First-principles data

Calculations on the gas-phase ion-pair formation e⁻ + SnMe(OH) → SnMe⁺ + OH⁻ + e⁻ with PBE0-D3(BJ)//ωB97X-D3(BJ) (remark: not checked against measurements) yield a thermodynamic energy threshold E$_{thr}$ at 0 K of 9.01 eV.

With PBE0-D3(BJ)//ωB97X-D3(BJ), we obtain for the gas-phase dissociative ionization e⁻ + InMe2(acac) → InMe2⁺ + acac + 2 e⁻ (acac: acetylacetonato) (remark: not checked against measurements) a thermodynamic energy threshold E$_{thr}$ at 0 K of 9.79 eV.

Calculations on the gas-phase dissociative electron attachment e⁻ + Ru(CNMe) → Ru + CNMe⁻ (as loosely held pieces) (CNMe: methyl isocyanide) with r2SCAN-D4//ωB97X-D3(BJ) (remark: not checked against measurements; an atom's spin-orbit lowering may be too small) yield a thermodynamic energy threshold E$_{thr}$ at 0 K of 2.28 eV.

With r2SCAN-D4//ωB97X-D3(BJ), we obtain for the gas-phase dissociative ionization e⁻ + TaF4Cl → TaF3Cl⁺ + F + 2 e⁻ (remark: not checked against measurements) a thermodynamic energy threshold E$_{thr}$ at 0 K of 13.39 eV.